Computed values

Formula & System & Method & Remark & Result \\
\hline
a-In–Ga–Zn–O with cation ratio In:Ga:Zn = 3:1:1 & O atom (bonded to 4 In; 3.87 Å from the defect) at an O vacancy (charge 0; the missing O was bonded to 3 In and 1 Ga; nearest metals In at 2.1 Å, In at 2.1 Å, Ga at 2.2 Å, In at 2.4 Å and In at 2.6 Å) & r2SCAN & not checked against measurements; a learned potential made the glass; it may ionize in a larger cell; with the core hole its sign may differ & initial-state O 1s core-level shift (CLS) from the mean O binding energy in the defect-free film 0.04 eV; defect-induced initial-state shift in the O 1s binding energy of the same atom 0.01 eV \\
gaseous HfCl3(Me-amd)⁻ & doublet, anion of: trichloro(N,N'-dimethylacetamidinato)hafnium & ωB97X-D3(BJ) & - & ZPVE 3.617 eV \\
initially bare Ni(111), after adsorbing 14.4 Cl per nm² & 0.62 nm² cell & r²SCAN+rVV10 & a rebuilt layer, which a real surface needn't reach; its electronic state is in doubt; this method missed its lab check on level shifts & electron work function 5.98 eV; ΔWF vs. unmodified surface 1.03 eV \\
amorphous-phase Mo$_5$Si$_3$ & prepared by the melt-quenching technique & PBEsol & a learned potential made the glass & volumetric mass density 8.05 g/cc; volume change from the I4/mcm crystal with as many atoms (uncertain by 0.5 points or more) 3.8 % \\